An In atom (neighbours O at 2.09, 2.09, 2.15, 2.15 and 2.25 Å; nearest metal Ga at 2.88 Å; 4.61 Å from the defect) at an O vacancy holding one H (charge 0; as H on metal; the missing O was bonded to 2 In and 2 Zn; nearest metals Zn at 1.8 Å, Zn at 2.0 Å, Ga at 3.3 Å, In at 3.3 Å and In at 3.4 Å) in amorphous InGaZnO4 with a low mass density of 5.24 g cm⁻³ was studied in LAK on r²SCAN geometries (remark: a learned potential made the glass; it may ionize in a larger cell; this form is never the stable one in HSE06), where its s-orbital spin population in the atom's PAW sphere equals 0.002 electrons, its p-projected spin density integrated over the atomic PAW sphere equals -0.002 electrons and its d-orbital spin population in the atom's PAW sphere equals 0.002 electrons.